DFT results

Within HISS, magnesium on the gallium site with added hydrogen near the interface of a-HfO<sub>2</sub> on a-InGa<sub>3</sub>Zn<sub>2</sub>O<sub>8</sub> (2.9 Å into the amorphous InGa3Zn2O8 from interface 1) (remark: one site in one model; not checked against measurements) is found to have an energy released on binding a free H atom, with the defect in charge state 0 both before and after of 5.07 eV, an E<sub>b</sub>(H) at E<sub>F</sub> = E<sub>V</sub> of a-InGa<sub>3</sub>Zn<sub>2</sub>O<sub>8</sub> (vs. free H atom, E<sub>b</sub> > 0 means bound) of 6.45 eV, an E<sub>b</sub>(H) at E<sub>F</sub> = midgap of a-InGa<sub>3</sub>Zn<sub>2</sub>O<sub>8</sub> (vs. free H atom, E<sub>b</sub> > 0 means bound) of 4.87 eV and an energy required to remove the H atom to a free atom, with the Fermi level at the CBM of amorphous InGa<sub>3</sub>Zn<sub>2</sub>O<sub>8</sub> of 3.25 eV.
Mg on the Ti site (Mg<sub>Ti</sub>) in titanium disilicide (Fddd, No. 70) was studied in DFT-r2SCAN, where its QTAIM atomic charge q(Mg) equals 1.62 e, its Mg site moment, m(Mg) equals 0.0 μ_B, its relaxation volume equals 6.0 Å3, its d<sub>min</sub>(Mg-Si) equals 2.64 angstrom and its d<sub>min</sub>(Mg-Ti) equals 3.20 angstrom.
the reaction IrO(OH)(g) → Ir(OH)(g) + O(g) was studied in B2GP-PLYP-D3(BJ)//ωB97X-D3(BJ) (remark: not checked against measurements; includes a large, rough spin-orbit shift), where its bond strength (BDE, 0 K) equals 6.15 eV.
Within r²SCAN+rVV10//rev-vdW-DF2, adsorbed SiHCl<sub>3</sub> on Si-terminated Mo<sub>5</sub>Si<sub>3</sub>(110) (remark: the same calculation in rev-vdW-DF2 missed its lab check on binding energies) is found to have a harmonic Gibbs free energy of adsorption at 10 Pa and 200 °C of 0.76 eV, a harmonic Gibbs free energy of adsorption at 10 Pa and 300 °C of 1.00 eV and a harmonic Gibbs free energy of adsorption at 10 Pa and 400 °C of 1.23 eV.
Within r²SCAN+rVV10, HCl on fluorinated wurtzite ZnO(10-10) with 11.9 F/nm² (coverage 0.75 per nm², intact) (remark: the surface is metastable, as it has a lower form; at best metastable, as a reacted form is lower in r2SCAN+rVV10) is found to have a deformation energy of the surface of 0.21 eV, an adsorbate deformation energy of 0.02 eV, an adsorbate-surface interaction energy E<sub>int</sub> at the adsorbed geometry of -0.69 eV, an E<sub>ads</sub>,nl (nonlocal dispersion part of the adsorption energy) of -0.17 eV, a ΔZPVE upon adsorption of 0.06 eV and a maximum harmonic frequency of the adsorbate of 2448 cm^-1.
Within HSE06 on r²SCAN geometries, a Ga atom (bonded to 4 O; 3.26 Å from the defect) at interstitial H (charge +1; as a hydroxyl; nearest metals In at 2.6 Å, In at 2.7 Å, In at 2.7 Å, In at 3.0 Å and Ga at 3.0 Å) in amorphous In-Ga oxide (In:Ga = 1:1) (remark: such values missed their lab check; a learned potential made the glass; includes a lasting rearrangement of the glass) is found to have a ⁷¹Ga quadrupolar coupling constant C_Q of 12.5 MHz.
Within PBEsol Born charges, the cell's unreacted Ge-H bonds (7, held in place) around the step Ge-H* + SiMe3(NMe2) → Ge-NMe2* + SiHMe3 on Ge(100)-(2×1), with one H on each dimer atom (1.3 nm² cell) (remark: not checked against measurements; the product may have lower forms; rough, from few k-points) is found to have an integrated molar absorption coefficient summed over their IR stretching bands (after the step, field normal to the surface) of 151 km/mol.
the gas-phase dissociative electron attachment e⁻ + Si(NMe2)3(OiPr) → Si(NMe2)3⁻ + OiPr was studied in r²SCAN-D4//ωB97X-D3(BJ) (remark: not checked against measurements), where its thermochemical threshold at 0 K equals 4.03 eV.
the antipolar Pbca phase of HfO<sub>2</sub> with 12.5% of the cations replaced by Ce, layer by layer, in adjacent cation planes normal to the b axis of the ferroelectric phase (stress-free, Hf28Ce4O64 cell) was studied in DFT (LDA) (remark: not checked against measurements), where its total energy relative to the ferroelectric orthorhombic phase (Pca21) equals -10.4 meV per formula unit.
gaseous FeI2(CO)2 (name: dicarbonyldiiodoiron) was studied in r²SCAN-D4//ωB97X-D3(BJ) (remark: a ground state's spin is unsure), where its ΔE<sub>elec</sub>(triplet − quintet) equals -0.05 eV.
the third transition state in the aqueous cleavage of the Sn-O bond of Sn(OH)3-OSn(OH)3 (a cluster model of SnO2) by HO2⁻ (keeping its O-O bond) (3 further explicit waters, etchant at 1 mol/L, a path on which the metal first binds the new group; at this point: Sn-O breaks) was studied in ωB97M-V/SMD//B3LYP-D4, where its Wiberg bond order (WBO) of the tin–oxygen bond to the leaving group equals 0.04, its IAO-derived charge of the tin center equals 1.93 e and its q<sub>IAO</sub>(leaving O) equals -0.92 e.
the reaction PH3* → PH2* + H* on Al-terminated θ-CuAl2(001) was studied in rev-vdW-DF2 (remark: this method missed its lab check), where its activation barrier relative to the adsorbed reactant equals 0.58 eV and its saddle-point energy with respect to the gaseous reactant equals 0.06 eV.
polar orthorhombic HfO<sub>2</sub> with Zr substituting for 50% of the cations (stress-free, one quasi-random Hf16Zr16O64 cell, uniform polarization reversal through the tetragonal structure) was studied in DFT (LDA) (remark: the same calculation in r2SCAN+rVV10 missed its lab check; real films switch at far lower fields), where its homogeneous-switching coercive field from the path's steepest slope, forward equals 14.8 MV/cm and its intrinsic coercive field from the maximum slope of the switching path, backward equals 14.8 MV/cm.
A Hf atom (bonded to 7 O at 2.04 to 2.38 Å; 2.9 Å from the defect's centre; 3.2 Å into the amorphous HfO2 from the interface) at an O vacancy (charge +2; 1.7 Å into the amorphous HfO2 from the interface) in a stack of non-crystalline HfO<sub>2</sub> layer over a non-crystalline Al<sub>2</sub>O<sub>3</sub> underlayer was studied in r²SCAN ΔSCF on HSE06 geometries (remark: atoms' shifts narrowly missed their lab check; one small model of the interface; includes a wider rearrangement of the stack; the frozen core made Hf's shifts 21% too large in test molecules), where its Hf 4f CLS vs. the same atom with the defect absent equals 0.28 eV.
Within ωB97M-V/C-PCM//B3LYP-D4, the aqueous cleavage of the Si-Si bond of SiH2F-SiH3 (a cluster model of silicon) by F⁻ (3 further explicit waters, etchant at 1 mol/L, associative path) (remark: this method missed its lab check) is found to have a ΔG of the reactant complex vs. separated reactants (25 °C) of 30.1 kJ/mol, a free energy of intermediate 1 (adduct) at 25 °C with respect to the separated reactants of -6.6 kJ/mol, a relative Gibbs energy of TS2 (Si-Si cleavage, 25 °C, separated reactants = 0) of 47.4 kJ/mol, a ΔG(IM2) relative to isolated reactants (bond cleaved, new group on central atom, T = 25 °C) of 39.3 kJ/mol, a ΔG(isolated reactants → IM3) at 25 °C (bond broken and new group on the center in IM3) of 34.2 kJ/mol and a ΔG(TS4) vs. separated reactants (2 H transfers, 25 °C) of 41.1 kJ/mol.
Within r²SCAN+rVV10, an inhibitor layer of CF3C2H4SH (bound by CF3C2H4SH + NH2* → C3H4SF3* + NH3) on amorphous Si<sub>3</sub>N<sub>4</sub>, surface groups: 4.3 NH<sub>2</sub>/nm² + 4.3 NH/nm² (1.16 nm² cell) (remark: this method missed its lab check on layers' densities and losses; one patch of a glass that a learned potential made; the slab has a lower form; this layer may not form) is found to have a full-layer coverage, until sites run out or further molecules gain over 0.6 eV less than the first of 3.4 molecules per nm².